Within binary-encounter-Bethe (BEB) theory on G0W0 levels//ωB97X-D3(BJ), gaseous dioxane (name: 1,4-dioxane) (remark: this method missed its lab check) is found to have a σ_max (total electron-impact ionization) of 14.0 Å².
gaseous TaF5(py) (name: pentafluoro(pyridine)tantalum) was studied in binary-encounter-Bethe (BEB) theory on G0W0 levels//ωB97X-D3(BJ) (remark: not checked against measurements), where its σ_max (total electron-impact ionization) equals 21.6 Å² and its electron energy at the peak of the ionisation cross section equals 96 eV.
Within binary-encounter-Bethe (BEB) theory on Hartree-Fock orbitals with an ωB97M-V threshold, gaseous SnF4(NMe3) (name: tetrafluoro(trimethylamine)tin) (remark: this method missed its lab check) is found to have a σ_max (total electron-impact ionization) of 15.4 Å².
gaseous SbO (name: antimony monoxide) was studied in binary-encounter-Bethe (BEB) theory on Hartree-Fock orbitals with an ωB97M-V threshold (remark: this method missed its lab check), where its σ_max (total electron-impact ionization) equals 5.83 Å².
Within binary-encounter-Bethe (BEB) theory on G0W0 levels//ωB97X-D3(BJ), gaseous Mo(PF3)4 (name: tetrakis(trifluorophosphine)molybdenum) (remark: not checked against measurements) is found to have a σ_max (total electron-impact ionization) of 29.5 Å² and an electron energy at the peak of the ionisation cross section of 102 eV.
gaseous YCl2(SMe) (name: dichloro(methanethiolato)yttrium) was studied in binary-encounter-Bethe (BEB) theory on G0W0 levels//ωB97X-D3(BJ) (remark: not checked against measurements), where its σ_max (total electron-impact ionization) equals 18.6 Å² and its electron energy at the peak of the ionisation cross section equals 66 eV.
gaseous GeF4(PH3) (name: tetrafluoro(phosphine)germanium) was studied in binary-encounter-Bethe (BEB) theory on G0W0 levels//ωB97X-D3(BJ) (remark: this method missed its lab check), where its σ_max (total electron-impact ionization) equals 11.4 Å².
Within binary-encounter-Bethe (BEB) theory on Hartree-Fock orbitals with an ωB97M-V threshold, gaseous SiCl3(NH3) (name: amminetrichlorosilicon) (remark: this method missed its lab check) is found to have a σ_max (total electron-impact ionization) of 15.4 Å².
gaseous Al(C5Me5) (name: (pentamethylcyclopentadienyl)aluminium) was studied in binary-encounter-Bethe (BEB) theory on G0W0 levels//ωB97X-D3(BJ) (remark: this method missed its lab check), where its σ_max (total electron-impact ionization) equals 30.6 Å².
gaseous SeO2 (name: selenium dioxide) was studied in binary-encounter-Bethe (BEB) theory on Hartree-Fock orbitals with an ωB97M-V threshold (remark: this method missed its lab check), where its σ_max (total electron-impact ionization) equals 5.82 Å².
Within binary-encounter-Bethe (BEB) theory on G0W0 levels//ωB97X-D3(BJ), gaseous SiMe3(NHtBu) (name: (tert-butylamino)trimethylsilane) (remark: this method missed its lab check) is found to have a σ_max (total electron-impact ionization) of 27.6 Å².
gaseous Si(vinyl) (name: vinylsilicon) was studied in binary-encounter-Bethe (BEB) theory on Hartree-Fock orbitals with an ωB97M-V threshold (remark: this method missed its lab check), where its σ_max (total electron-impact ionization) equals 8.99 Å².